Relaxed structures from a DFT study of interstitial O near the interface of amorphous Al2O3 on amorphous SiO2

They can include metastable forms and reference structures, such as a clean host or a free molecule. Learned potentials proposed many of the starting structures, and made any amorphous part.

A periodic cell (Al104O297Si70, charge +1, net moment 1 μB), relaxed in HSE06:
471
Lattice="11 11 0 -11 11 0 0 0 24.3453" pbc="T T T"
Al 2.387 8.267 0.114
Al 2.47 18.937 0.053
Al 2.409 3.021 0.229
O 2.775 6.324 0.216
Si -3.877 7.34 0.234
Al 5.265 12.008 0.211
Al 2.478 13.977 0.234
O 2.912 17.171 0.173
Si 7.11 7.339 0.289
Si -2.099 5.101 0.427
O -6.835 8.586 0.372
O 4.191 8.604 0.39
Al -6.826 11.461 0.382
O 1.019 1.989 0.456
O 1.073 12.959 0.512
Al -4.974 15.654 0.534
Si -2.082 16.115 0.484
O -8.338 10.643 0.558
O -7.078 13.161 0.65
Al 6.015 15.695 0.575
O 2.402 10.185 0.657
O 3.996 13.183 0.696
Al -9.948 11.222 0.801
Al 0.97 11.181 0.772
Al -0.532 2.772 0.89
Al -0.49 13.773 0.944
O -4.943 6.454 1.141
O -3.344 4.303 1.172
O 6.082 6.436 1.197
O -1.647 12.546 1.179
O 9.351 12.547 1.205
Al -1.161 7.715 1.268
O -2.946 8.226 1.273
O 8.085 8.236 1.288
O -3.297 15.346 1.287
Al -1.155 18.726 1.256
O -1.434 5.987 1.649
Al 3.863 9.899 1.659
O 2.637 15.013 1.731
O -1.398 16.994 1.694
O 1.902 18.771 1.711
O 2.602 3.887 1.82
O 1.816 7.875 1.76
O 5.098 11.147 1.787
O -5.969 10.962 1.873
Al 2.359 6.162 1.982
Al -6.67 9.345 2.039
Al 2.373 16.913 1.984
O -5.55 15.048 2.086
O 5.425 15.133 2.128
Al -6.902 14.016 2.266
Al 4.051 14.087 2.326
O -0.089 3.552 2.407
O -10.244 10.741 2.517
O 0.63 10.796 2.502
O -0.082 14.551 2.478
O -0.545 8.521 2.639
Al -2.531 12.204 2.58
Al 8.476 12.226 2.607
O -0.463 19.483 2.616
O -5.313 8.38 2.787
Al -3.61 9.04 2.81
Al 7.364 9.068 2.829
O -3.547 10.774 2.769
O 7.451 10.81 2.792
Al -5.584 6.566 2.867
Al 5.427 6.698 2.893
O 5.763 8.405 2.918
Al 1.248 9.106 2.899
Al 1.307 20.015 2.885
Al -3.858 4.058 3.029
Al -0.707 5.114 3.041
Al -3.892 15.059 3.036
O 1.169 5.518 3.137
O -3.936 13.205 3.136
O 7.061 13.238 3.145
Al -0.713 16.134 3.082
O 3.689 6.351 3.191
O 3.054 9.784 3.216
O 3.691 17.313 3.178
Al 1.449 3.664 3.307
O -7.893 9.588 3.257
Al -5.146 11.828 3.25
Al 5.879 11.847 3.276
O 1.173 16.493 3.282
O -6.609 12.966 3.642
O -2.242 4.307 3.72
O 4.393 12.995 3.664
Al 1.213 14.633 3.742
O -2.236 15.193 3.844
Al 0.353 0.763 3.901
O 1.642 1.951 3.884
O -4.595 5.587 3.945
Al 0.317 11.757 3.924
O -1.368 12.348 3.92
O 9.642 12.307 3.948
O -4.607 16.573 3.945
O 1.618 12.911 4.018
O -2.721 8.343 4.104
O 8.351 8.442 4.112
O -0.944 6.259 4.319
O -1.04 17.313 4.303
Al -0.855 7.973 4.369
Al -0.847 19.031 4.357
O 2.786 4.005 4.457
O 0.935 8.499 4.544
O 2.805 14.973 4.475
O 0.957 19.476 4.555
Al -7.193 10.228 4.75
Al 3.845 10.209 4.716
O -5.502 10.776 4.678
O 5.512 10.811 4.697
Al 2.979 5.717 4.791
Al 2.963 16.708 4.8
Al -7.857 13.291 5.013
Al 3.202 13.249 5.053
Al -1.6 13.604 5.168
O -0.036 14.545 5.22
Al -1.549 2.387 5.354
O -0.093 3.36 5.354
Al -1.915 5.183 5.378
Al -1.947 16.292 5.424
O -10.761 10.838 5.457
O 0.23 10.83 5.456
O -8.056 11.494 5.603
O 2.994 11.466 5.639
O -7.469 8.77 5.709
O 3.503 8.76 5.67
O 4.374 5.67 5.818
Al -4.805 5.937 5.777
Al -3.107 8.203 5.849
Al 7.833 8.252 5.818
O 4.388 16.672 5.797
Al -4.834 16.949 5.766
O -3.049 6.362 6.043
Al 1.816 8.28 6.013
Al 1.84 19.277 6.028
O -2.602 3.616 6.072
O 6.035 7.747 6.121
O -3.016 10.087 6.063
O 7.942 10.062 6.141
O -3.074 17.443 6.079
O 1.969 6.545 6.158
O -4.915 7.737 6.166
O -1.221 8.245 6.178
Al -4.516 11.033 6.205
Al 6.462 11.032 6.246
O -2.497 14.739 6.207
O 1.983 17.543 6.178
O -1.197 19.372 6.199
Al 9.667 10.444 6.444
Al -1.373 10.682 6.363
O -4.358 12.68 6.527
Al -9.446 11.112 6.615
Al 1.572 11.104 6.605
O -1.377 12.463 6.556
O 6.53 12.666 6.623
O -0.722 5.468 6.727
O 9.534 12.258 6.697
O -7.465 13.901 6.702
O 3.552 13.913 6.72
O -0.693 16.566 6.708
Al 4.688 8.508 6.931
Al -0.01 3.929 6.998
Al -6.271 8.515 6.951
Al -0.051 14.99 6.966
O -4.904 15.556 6.975
O 6.094 15.571 7.004
Al -3.846 14.171 7.154
Al 7.119 14.156 7.154
Al 4.337 4.51 7.263
O -5.393 10.003 7.269
O 5.569 9.982 7.274
Al 4.341 15.534 7.268
O -9.339 9.49 7.392
O 1.639 9.485 7.39
Al -1.186 6.915 7.606
O 1.541 15.219 7.619
Al -1.173 17.968 7.647
O 1.261 1.443 7.702
O 1.561 4.209 7.662
O 1.27 12.46 7.665
Al 1.847 5.915 7.9
Al 1.844 16.917 7.934
O -1.005 10.65 8.096
O 10.088 10.518 8.185
Al 2.506 13.801 8.229
Al -0.497 1.333 8.328
Al 2.515 2.784 8.25
O 3.568 5.857 8.331
Al -0.475 12.411 8.292
O 3.575 16.88 8.323
O -0.863 3.125 8.36
O -0.838 14.184 8.362
O 0.457 6.96 8.459
O -2.242 8.158 8.496
O 0.461 17.987 8.481
O -2.239 19.152 8.542
O 3.975 8.748 8.559
O -7 8.783 8.569
O -2.277 16.733 8.749
O -2.272 5.735 8.76
O 7.379 14.319 8.948
Al -8.579 9.391 9.047
Al 2.408 9.376 9.042
Al -5.302 9.637 9.024
Al 5.693 9.615 9.016
O -3.627 14.312 8.952
O -6.729 14.603 8.971
O 4.268 14.641 8.986
Al 8.918 9.744 9.241
Al -2.088 9.766 9.167
Al -2.006 4.077 9.327
O -3.699 10.419 9.326
O 7.301 10.399 9.333
Al -2.015 15.088 9.331
Al -3.238 7.042 9.417
Al -3.252 18.024 9.422
O -4.774 7.939 9.62
O 6.214 7.921 9.618
O 5.042 11.132 9.713
O -5.953 11.152 9.726
Al -5.158 14.655 9.836
Al 5.855 14.665 9.83
O 1.935 2.725 9.938
O 1.934 13.735 9.912
O -8.584 10.871 9.982
O 2.406 10.864 9.963
Al 3.732 5.333 10.122
O 1.757 5.452 10.116
O -0.163 12.082 10.127
Al 3.758 16.329 10.109
O 1.76 16.456 10.078
O -0.173 1.054 10.173
Al 0.667 6.875 10.24
O 1.881 8.202 10.325
Al 0.675 17.886 10.262
O 1.896 19.209 10.326
O -5.379 16.295 10.39
O 5.641 16.304 10.391
Al -4.337 11.667 10.53
Al 6.655 11.659 10.518
O -1.434 9.899 10.749
O 9.521 9.893 10.841
Al -9.43 12.248 10.824
Al 1.577 12.254 10.798
O -1.227 4.173 10.884
O -2.704 12.233 10.907
O 8.285 12.235 10.911
O -1.239 15.175 10.882
O -3.217 6.768 11.141
O 3.996 6.863 11.119
Al -6.981 10.848 11.115
Al 4.015 10.836 11.1
Si -1.333 11.438 11.15
O -5.072 13.42 11.112
O 5.926 13.421 11.099
O -3.224 17.753 11.146
O 4.01 17.862 11.113
Al -5.132 6.98 11.218
Al 5.852 6.973 11.217
O -0.683 7.27 11.184
Si 9.646 11.44 11.202
Al 1.53 14.972 11.235
O -0.688 18.272 11.193
Al 1.524 3.967 11.259
Si 2.932 7.981 11.627
Si 2.954 18.984 11.62
O 3.322 4.162 11.675
O 3.323 15.169 11.657
O -7.281 9.322 11.847
O 3.69 9.325 11.85
O -5.194 10.936 11.949
O 5.797 10.932 11.938
O 3.082 11.995 12.043
Si -1.944 7.091 12.149
O -7.931 11.976 12.084
O 0.943 2.389 12.19
O -3.404 3.988 12.244
O 0.947 13.396 12.165
Si -1.952 18.082 12.157
O -3.411 14.992 12.255
Si -1.825 4.305 12.383
Si -1.831 15.299 12.383
O 0.918 16.021 12.517
O 0.913 5.001 12.556
Si -4.565 13.971 12.612
Si 6.438 13.97 12.597
O -0.785 11.628 12.657
O 10.183 11.65 12.709
O 2.017 7.398 12.8
O -4.983 7.771 12.783
O 6.001 7.78 12.77
O 2.03 18.405 12.789
O -1.742 5.766 13.043
O -1.736 16.756 13.047
O -2.417 8.269 13.142
O -2.434 19.247 13.16
Si -0.212 2.029 13.312
Si 3.7 4.032 13.274
Si -0.208 13.011 13.28
O -5.697 14.874 13.33
O 5.305 14.874 13.313
Si 3.703 15.029 13.255
O -1.253 3.225 13.406
O -1.254 14.203 13.386
Si -4.908 11.253 13.509
Si 6.085 11.254 13.497
O -4.145 12.698 13.519
O 6.849 12.698 13.508
Si 1.65 16.999 13.539
Si 1.643 5.996 13.563
Si -7.759 12.111 13.714
Si 3.239 12.11 13.676
Si -3.916 8.417 13.793
Si 7.061 8.418 13.79
O 3.063 5.308 14.039
O -7.886 13.696 14
O 3.109 13.694 13.973
O 3.062 16.303 14.022
O -4.111 10.018 14.124
O 6.884 10.022 14.112
O -6.345 11.51 14.195
O 4.645 11.51 14.178
O 2.121 11.2 14.386
O -8.858 11.217 14.47
O 0.68 17.394 14.742
O 0.166 1.754 14.848
O 0.677 6.391 14.772
O 0.15 12.729 14.819
O -3.961 7.714 15.248
O 6.975 7.723 15.244
Si -9.947 11.635 15.592
Si 1.092 11.65 15.552
O 0.231 21.371 16.112
Si -0.008 6.525 16.209
O 0.301 10.413 16.173
Si 0.006 17.518 16.183
O -0.604 8.016 16.433
O -1.179 16.44 16.429
O -0.619 18.989 16.427
O -1.208 5.46 16.455
O 1.935 12.394 16.687
Si -4.138 7.831 16.839
Si 6.837 7.837 16.839
O -9.203 12.285 16.844
O -5.608 7.287 17.241
Si -0.299 20.344 17.237
O 1.14 6.253 17.298
O 5.396 7.247 17.278
O -3.916 9.412 17.273
Si -0.287 9.368 17.253
O 7.07 9.414 17.275
O 1.169 17.273 17.262
O -2.877 12.195 17.538
O -3.188 17.748 17.525
O -3.21 6.729 17.572
O 8.143 12.185 17.599
O 1.636 3.709 17.702
O 1.691 14.746 17.741
Si -2.161 16.534 17.719
Si -2.164 5.522 17.769
O 3.136 8.168 17.885
O -7.789 8.326 17.946
O -2.832 15.035 17.878
O -2.807 4.012 17.968
O -1.56 10.002 17.996
O 9.439 9.965 18.002
Si -3.046 10.595 18.013
Si 7.959 10.575 18.04
Si 1.915 13.197 18.063
Si 1.831 2.19 18.153
Si 1.842 5.2 18.272
O 3.418 5.588 18.289
Si 4.198 7.02 18.301
Si -6.777 7.111 18.302
Si 1.863 16.253 18.275
O 3.423 16.691 18.303
O 0.733 20.028 18.429
O 0.713 9.035 18.464
Si -2.976 13.541 18.506
Si 8.017 13.511 18.597
O 3.326 13.002 18.833
Si 2.233 8.974 18.936
O -7.727 13.001 18.865
O -1.261 6.062 19.011
Si -8.788 8.995 19.015
O 2.797 10.463 19.005
O -1.276 17.054 18.983
O 0.787 12.534 19.05
O -4.435 13.318 19.216
O 0.74 1.662 19.252
O -8.338 10.491 19.323
O 6.555 13.264 19.284
O 7.299 10.723 19.519
O -3.732 10.779 19.487
O 1.101 5.226 19.723
O -1.863 13.474 19.709
O 1.108 16.318 19.715
O -1.924 2.418 19.844
Si 3.373 11.714 19.815
O 4.672 7.22 19.853
O -6.264 7.269 19.853
Si -7.679 11.803 19.952
Si -4.656 11.968 20.093
O 4.859 11.389 20.223
Si 6.372 11.895 20.157
Si -0.341 5.718 20.3
O -6.161 11.474 20.257
Si -0.348 16.781 20.278
O 2.357 8.223 20.368
O 2.342 19.096 20.366
Si 0.824 12.336 20.671
Si 0.792 1.393 20.865
O -1.303 4.689 21.084
Si -7.319 7.505 21.061
Si 3.651 7.545 21.075
O 2.363 12.002 21.073
Si -1.254 14.125 21.068
O -1.257 15.707 21.079
Si -1.447 3.12 21.236
O -8.614 12.239 21.225
O -0.205 11.247 21.259
O 0.293 13.718 21.299
O -0.013 0.113 21.401
O -0.003 6.789 21.431
O -0.07 17.888 21.389
O 0.05 2.612 21.611
O -4.286 12.305 21.613
O 6.697 12.158 21.682
O 3.295 6.231 21.932
O 3.424 17.162 21.922
O -6.7 8.607 22.076
O 4.357 8.609 22.063
O -0.979 8.983 22.089
O -2.121 13.6 22.324
O -1.064 20.006 22.266
O -2.5 2.828 22.425
Si -0.867 10.506 22.542
Si 0.043 7.849 22.63
Si 10.156 10.54 22.684
Si -3.12 12.414 22.654
Si 0.003 18.857 22.667
O -2.386 11.031 22.863
O 8.744 11.273 22.939
Si 7.697 12.495 22.879
O 1.541 8.317 22.976
O 1.541 19.261 23.011
O 2.547 14.95 23.185
Si 3.491 16.235 23.235
O 2.466 4.078 23.259
Si 3.377 5.396 23.307
Si -5.953 9.125 23.374
Si 5.051 9.111 23.399
O -4.546 8.326 23.534
O -5.861 10.701 23.496
O 5.075 10.686 23.48
O 6.472 8.333 23.573
O 5.012 15.796 23.564
O 4.895 5.022 23.653
O -4.47 14.124 23.683
O -2.988 6.17 23.88
O -0.077 10.622 23.911
O -2.992 17.155 23.93
O -0.554 7.405 24.067
O -3.958 12.991 24.09
O -0.519 18.286 24.087
O -0.047 21.509 24.069
O -1.004 4.122 24.225
O 6.759 12.788 24.17
O -1.008 15.106 24.276

A periodic cell (Al104O297Si70), relaxed in HSE06:
471
Lattice="11 11 0 -11 11 0 0 0 24.3453" pbc="T T T"
Al 2.145 8.82 0.043
Al -8.88 8.904 0.006
Al 2.494 2.876 0.099
Al -5.609 12.031 0.092
Al 5.408 12.044 0.103
Al 2.484 13.845 0.114
O 0.958 2.035 0.272
O 2.99 6.173 0.314
Si -3.954 7.488 0.272
Si 7.06 7.472 0.297
O -7.046 8.93 0.266
O 3.962 8.932 0.276
O 0.959 12.989 0.311
O 3.013 17.12 0.323
Si -2.124 5.303 0.418
Si -2.185 16.21 0.425
O -0.513 9.829 0.46
O -6.881 13.191 0.457
O 4.104 13.165 0.468
Al -5.079 15.877 0.614
Al 5.987 15.882 0.581
O 2.125 10.531 0.662
O -8.805 10.593 0.67
Al -0.491 2.928 0.836
Al -0.486 13.881 0.842
Al 0.444 11.349 0.943
Al -10.49 11.403 0.892
Al -1.107 7.952 1.087
O -3.422 15.397 1.145
O -3.356 4.456 1.155
O -5.006 6.6 1.191
O 6.006 6.59 1.214
O -2.938 8.372 1.215
Al -1.166 18.783 1.208
O -1.305 1.434 1.255
O 8.078 8.343 1.257
O -1.306 12.383 1.256
O -1.474 6.184 1.639
O 1.809 8.099 1.626
Al -7.298 10.206 1.579
Al 3.671 10.246 1.561
O -1.507 17.073 1.645
O 1.812 19.127 1.584
O -5.872 11.234 1.703
O 5.127 11.236 1.711
O 2.589 3.571 1.756
O 2.6 14.565 1.758
Al 2.385 6.442 1.917
Al 2.376 17.453 1.89
Al 4.176 13.949 2.145
O -5.614 15.128 2.093
O 5.426 15.126 2.055
Al -6.847 13.93 2.158
O -0.127 3.618 2.405
O -0.121 14.571 2.414
O -0.497 8.535 2.603
O -10.486 10.892 2.619
Al -2.446 12.245 2.588
Al 8.554 12.273 2.573
O -0.493 19.517 2.595
O 0.557 10.934 2.69
Al -3.575 9.101 2.825
O -3.497 10.85 2.761
O 7.511 10.864 2.753
O 1.172 16.577 2.83
Al -0.693 5.255 2.949
O 1.198 5.581 2.878
Al -5.604 6.825 2.931
Al 7.425 9.119 2.851
Al 1.204 9.258 2.888
Al 1.213 20.241 2.877
Al -3.874 4.163 2.974
Al 5.407 6.82 2.961
O -5.178 8.488 2.979
O 5.841 8.477 3.014
O -3.888 13.282 3.015
O 7.12 13.3 3.021
Al -3.899 15.137 2.997
Al -0.695 16.19 2.969
Al 1.504 3.732 3.162
O 3.654 6.536 3.216
O -7.97 9.939 3.167
O 3.04 9.947 3.157
Al -5.062 11.879 3.234
Al 5.941 11.899 3.235
Al 1.525 14.736 3.155
O 3.636 17.556 3.207
O -6.588 12.996 3.623
O 4.424 13.022 3.621
O -2.259 4.472 3.672
O -2.271 15.435 3.678
O 1.63 2.045 3.905
O -4.68 5.637 3.923
O 1.642 13.077 3.943
O -4.669 16.621 3.938
Al 0.295 0.935 4.017
O -1.447 12.384 4.035
O 9.563 12.385 4.02
O -2.607 8.411 4.093
O 8.409 8.415 4.099
Al 0.302 11.976 4.064
Al -0.811 8.014 4.325
O -0.809 17.268 4.335
Al -0.803 19 4.339
O 2.749 4.113 4.409
O -0.792 6.286 4.351
O 2.759 15.143 4.403
O 0.965 8.595 4.521
O 0.969 19.577 4.511
Al -7.145 10.331 4.668
Al 3.859 10.336 4.661
O -5.452 10.861 4.664
O 5.555 10.871 4.659
Al 3.025 5.793 4.775
Al 3.042 16.814 4.778
Al -7.868 13.379 4.977
Al 3.147 13.397 4.978
Al -1.872 5.211 5.331
Al -1.884 16.2 5.337
Al -1.621 2.363 5.483
O -0.131 3.248 5.476
O -10.767 10.92 5.513
O 0.234 10.941 5.542
Al -1.648 13.356 5.499
O -0.155 14.238 5.48
O -7.442 8.847 5.602
O 3.562 8.85 5.597
O -8.025 11.566 5.596
O 2.988 11.572 5.598
O 4.393 5.733 5.828
Al -4.786 5.966 5.752
Al -3.112 8.232 5.797
Al 7.888 8.226 5.802
O 4.4 16.757 5.838
Al -4.793 16.957 5.766
O -3.004 6.406 5.997
Al 1.879 8.365 5.96
O -3.008 17.402 5.999
Al 1.875 19.366 5.963
O -2.637 3.672 6.056
O 1.993 6.625 6.121
O 7.973 10.045 6.114
O -3.029 10.051 6.116
O -2.654 14.674 6.068
O 1.991 17.627 6.12
O 6.104 7.747 6.166
O -4.892 7.756 6.164
O -1.171 8.358 6.194
Al -4.495 11.049 6.213
Al 6.509 11.052 6.211
O -1.163 19.344 6.196
Al -1.312 10.42 6.485
Al 9.688 10.423 6.478
Al -9.399 11.172 6.615
Al 1.615 11.176 6.622
O -4.435 12.695 6.565
O 6.573 12.694 6.573
O -0.712 5.477 6.727
O -7.495 13.994 6.678
O 3.51 14.009 6.677
O -0.713 16.474 6.721
O -1.563 12.22 6.818
O 9.454 12.221 6.8
Al -6.27 8.559 6.875
Al 4.729 8.563 6.872
O -4.92 15.616 7.027
O 6.088 15.616 7.01
Al -0.035 3.927 7.052
Al -0.037 14.923 7.053
Al -3.917 14.19 7.161
Al 7.097 14.194 7.151
Al 4.321 4.57 7.268
O -5.405 10.029 7.259
O 5.603 10.027 7.254
Al 4.331 15.579 7.269
O -9.299 9.527 7.358
O 1.709 9.527 7.357
Al -1.192 6.914 7.613
Al -1.189 17.907 7.616
O 1.267 1.467 7.731
O 1.533 4.252 7.697
O 1.272 12.473 7.736
O 1.531 15.253 7.695
Al 1.83 5.964 7.826
Al 1.832 16.963 7.823
O -0.865 10.468 8.219
O 10.133 10.47 8.212
Al 2.508 2.83 8.254
O 3.525 5.88 8.338
Al 2.512 13.837 8.255
O 3.525 16.881 8.341
Al -0.496 1.312 8.358
O -0.883 3.11 8.398
Al -0.495 12.31 8.36
O -0.883 14.11 8.402
O 0.454 6.963 8.463
O -2.239 8.119 8.53
O -6.996 8.756 8.512
O 4.009 8.758 8.511
O 0.456 17.958 8.464
O -2.233 19.116 8.53
O -2.294 16.695 8.749
O -2.295 5.699 8.753
Al -8.561 9.385 9.019
Al 2.442 9.385 9.015
Al -5.288 9.61 8.998
Al 5.718 9.608 8.993
O -3.663 14.304 8.96
O 7.342 14.31 8.953
O -6.758 14.622 8.975
O 4.248 14.626 8.973
Al -2.065 9.706 9.248
Al 8.94 9.704 9.247
O -3.679 10.385 9.334
O 7.327 10.382 9.331
Al -2.036 4.053 9.351
Al -3.258 7.002 9.417
Al -2.04 15.049 9.353
Al -3.254 17.999 9.416
O -4.78 7.92 9.631
O 6.224 7.917 9.627
O -5.942 11.112 9.726
O 5.065 11.114 9.715
Al -5.188 14.647 9.847
Al 5.82 14.65 9.844
O 1.928 2.731 9.947
O 1.931 13.737 9.948
O -8.57 10.858 9.972
O 2.432 10.86 9.963
Al 3.705 5.34 10.126
Al 3.708 16.34 10.13
O -0.166 1.029 10.192
O 1.755 5.455 10.19
Al 0.678 6.878 10.241
O -0.166 12.029 10.193
O 1.756 16.454 10.198
Al 0.68 17.874 10.243
O 1.898 8.21 10.297
O 1.897 19.207 10.304
O -5.394 16.288 10.399
O 5.611 16.291 10.398
Al -4.333 11.636 10.527
Al 6.671 11.636 10.519
Al -9.417 12.239 10.816
Al 1.585 12.242 10.809
O -1.246 4.157 10.9
O -1.487 9.869 10.858
O 9.519 9.869 10.857
O -2.71 12.223 10.921
O 8.293 12.222 10.92
O -1.259 15.158 10.903
O -3.221 6.746 11.147
O 4.005 6.872 11.111
Al -6.978 10.823 11.111
Al 4.027 10.826 11.097
O -5.083 13.406 11.12
O 5.922 13.405 11.113
O -3.22 17.737 11.145
O 4.005 17.87 11.12
Al -5.143 6.967 11.226
Al 5.857 6.964 11.22
O -0.68 7.253 11.191
Si -1.354 11.416 11.214
Si 9.649 11.416 11.216
O -0.681 18.249 11.189
Al 1.525 3.955 11.282
Al 1.532 14.955 11.291
Si 2.933 7.981 11.61
Si 2.93 18.977 11.62
O 3.325 4.147 11.692
O 3.334 15.149 11.691
O -7.319 9.319 11.877
O 3.683 9.324 11.867
O 5.809 10.908 11.941
O -5.197 10.911 11.951
O 3.102 11.994 12.041
O -7.914 11.979 12.063
O 0.943 2.36 12.197
Si -1.945 7.072 12.154
O 0.943 13.357 12.196
Si -1.946 18.068 12.152
O -3.41 3.972 12.27
O -3.421 14.979 12.285
Si -1.831 4.287 12.401
Si -1.84 15.287 12.405
O 0.909 4.943 12.611
Si -4.573 13.949 12.621
Si 6.436 13.946 12.613
O 0.919 15.937 12.627
O -0.828 11.627 12.725
O 10.176 11.629 12.727
O 2.007 7.367 12.758
O -4.988 7.748 12.799
O 6.009 7.747 12.789
O 2.003 18.364 12.771
O -1.74 5.75 13.053
O -1.737 16.75 13.057
O -2.425 8.236 13.163
O -2.428 19.235 13.156
Si -0.21 2.01 13.32
Si 3.698 4.012 13.288
Si -0.215 13.008 13.315
O 5.312 14.844 13.349
Si 3.712 15.015 13.285
O -1.257 3.202 13.419
O -1.262 14.198 13.416
O -5.702 14.844 13.355
Si -4.92 11.23 13.512
Si 6.083 11.227 13.503
O -4.155 12.673 13.526
O 6.85 12.669 13.518
Si 1.654 5.979 13.558
Si 1.664 16.974 13.574
Si -7.77 12.092 13.697
Si 3.238 12.097 13.674
Si -3.925 8.396 13.809
Si 7.072 8.392 13.802
O 3.075 5.301 14.049
O -7.899 13.674 14.008
O 3.11 13.677 13.997
O 3.094 16.303 14.049
O -4.122 9.999 14.132
O 6.875 9.994 14.128
O -6.362 11.486 14.192
O 4.64 11.485 14.18
O -8.887 11.179 14.408
O 2.106 11.18 14.358
O 0.702 6.429 14.757
O 0.729 17.405 14.794
O 0.174 1.742 14.858
O 0.161 12.735 14.853
O -3.979 7.714 15.275
O 7.015 7.699 15.262
Si 1.094 11.621 15.542
Si -9.949 11.589 15.56
O 0.19 21.35 16.084
Si 0.025 6.493 16.196
O 0.281 10.391 16.154
Si 0.019 17.5 16.218
O -1.189 5.435 16.393
O -1.156 16.407 16.439
O -0.564 7.977 16.471
O -0.633 18.962 16.452
O 1.973 12.321 16.68
O -9.144 12.187 16.802
Si -4.131 7.804 16.872
Si 6.871 7.79 16.859
Si -0.311 20.332 17.234
O 1.177 6.156 17.261
O -5.579 7.225 17.294
O 5.434 7.18 17.285
Si -0.261 9.347 17.259
O -3.905 9.377 17.341
O 7.078 9.367 17.316
O 1.151 17.252 17.33
O -2.825 12.141 17.545
O -3.17 6.701 17.561
O 8.152 12.148 17.578
O -3.15 17.704 17.55
O 1.681 3.607 17.663
Si -2.132 5.485 17.715
O 1.681 14.699 17.677
Si -2.136 16.474 17.732
O -2.775 3.978 17.901
O 3.15 8.061 17.858
O -7.793 8.231 17.915
O -2.799 14.972 17.864
O -1.534 9.944 18.032
O 9.438 9.945 18.03
Si 1.896 13.158 18.034
Si 1.883 2.087 18.116
Si -3.013 10.559 18.06
Si 7.955 10.552 18.059
Si 1.891 5.101 18.224
O 3.466 5.492 18.249
Si 4.226 6.933 18.292
Si -6.777 7.034 18.325
Si 1.868 16.183 18.279
O 3.431 16.607 18.292
O 0.776 9.057 18.448
O 0.749 20.036 18.399
Si -2.979 13.489 18.503
Si 8.036 13.492 18.55
O -7.678 12.913 18.835
O -1.201 5.996 18.947
Si 2.296 8.925 18.902
O 2.944 10.387 18.929
O 3.276 12.976 18.859
Si -8.776 8.927 18.98
O 0.733 12.495 18.984
O -1.267 16.936 19.024
O -4.475 13.272 19.116
O 0.788 1.533 19.199
O 6.557 13.283 19.21
O -8.269 10.404 19.285
O 7.274 10.752 19.528
O -3.653 10.794 19.55
O 1.154 5.13 19.675
O 1.123 16.168 19.727
O -1.905 2.404 19.801
O 4.679 7.141 19.85
Si 3.365 11.66 19.798
O -1.946 13.409 19.779
O -6.304 7.199 19.88
Si -7.619 11.712 19.921
Si -4.633 11.982 20.096
Si 6.363 11.957 20.141
Si -0.28 5.657 20.229
O -6.104 11.386 20.227
O 2.384 8.187 20.34
O 4.852 11.462 20.279
Si -0.322 16.642 20.303
O 2.302 19.02 20.322
Si 0.742 12.188 20.582
Si 0.856 1.321 20.822
O -0.299 11.024 21.03
O 2.267 11.82 21.003
O -1.246 4.663 21.051
Si -7.363 7.488 21.087
Si 3.673 7.519 21.071
O -1.213 15.583 21.137
Si -1.352 3.086 21.176
O -8.561 12.147 21.188
Si -1.317 14.003 21.158
O 0.086 6.777 21.301
O 0.024 0.087 21.426
O 0.208 13.488 21.35
O -0.039 17.769 21.389
O 0.164 2.608 21.485
O 6.719 12.333 21.639
O -4.332 12.504 21.573
O 3.335 6.259 22
O -6.748 8.69 21.981
O 4.348 8.67 21.983
O 3.37 17.209 22.007
O -1.172 8.799 22.069
O -1.107 19.927 22.109
Si -1.117 10.364 22.242
O -2.297 2.737 22.43
O -2.15 13.521 22.452
Si -0.018 7.743 22.564
Si 10.114 10.434 22.604
O -2.549 10.955 22.615
Si -0.021 18.82 22.592
O 8.694 11.154 22.802
Si -3.27 12.406 22.757
Si 7.783 12.474 22.816
O 1.407 8.413 22.921
O 1.467 19.389 22.878
O 2.551 4.029 23.2
O 2.555 14.987 23.204
Si 3.461 5.344 23.336
Si -6.065 9.234 23.306
Si 4.964 9.239 23.329
O -5.901 10.805 23.283
O 5.099 10.808 23.314
Si 3.481 16.296 23.345
O -5.978 15.909 23.536
O 5.04 15.854 23.533
O -4.684 8.43 23.574
O 6.348 8.447 23.623
O -0.157 10.618 23.609
O -3.097 6.309 23.878
O -3.069 17.299 23.901
O -0.572 7.169 23.96
O -0.529 18.323 24.041
O -0.196 21.349 24.063
O -1.082 4.245 24.229
O -4.019 12.644 24.156
O 6.976 12.705 24.191
O -1.123 15.181 24.232
